Br migration by the interstitial mechanism in OsAl in Pm-3m (under 1 bar each of HBr and H2, as if the solution stayed dilute and no compound formed) was studied in RPBE + harmonic transition-state theory on rescaled r2SCAN geometries and vibrations (remark: not checked against measurements; the small cell strains the interstitial, raising its energy; the small cell strains the saddle, raising its energy), where its log10 permeability in atoms/(m·s) at 100 °C equals -112.7, its log10 permeability in atoms/(m·s) at 400 °C equals -55.0 and its log10 permeability in atoms/(m·s) at 800 °C equals -28.1.
Within r2SCAN + harmonic transition-state theory on rescaled RPBE geometries and vibrations, S diffusing interstitially in Co in Fm-3m (ferromagnetic host exposed to S2 at 1 bar, treated as a dilute solid solution with no compound phases) (remark: not checked against measurements; this functional tends to overestimate metals' moments) is found to have a log10 permeability in atoms/(m·s) at 100 °C of -28.8, a log10 permeability in atoms/(m·s) at 400 °C of -7.9 and a log10 permeability in atoms/(m·s) at 800 °C of 1.9.
Within r2SCAN + harmonic transition-state theory, S diffusing interstitially in CoSi in P2_13 (p(S2) = 1 bar, dilute-solution approximation, compound formation neglected) (remark: not checked against measurements; the small cell strains the interstitial, raising its energy; the small cell strains the saddle, raising its energy) is found to have a log10 permeability in atoms/(m·s) at 100 °C of -76.5, a log10 permeability in atoms/(m·s) at 400 °C of -35.2 and a log10 permeability in atoms/(m·s) at 800 °C of -16.0.
Within r2SCAN + harmonic transition-state theory, S diffusing interstitially in Al3Nb in I4/mmm (direction of maximum diffusivity, only weakly anisotropic, in 1 bar H2S + 1 bar H2, extrapolated from the dilute limit ignoring compound formation) (remark: not checked against measurements; reaching this path from the most stable site may cost more) is found to have a log10 permeability in atoms/(m·s) at 100 °C of -49.2, a log10 permeability in atoms/(m·s) at 400 °C of -18.4 and a log10 permeability in atoms/(m·s) at 800 °C of -3.9.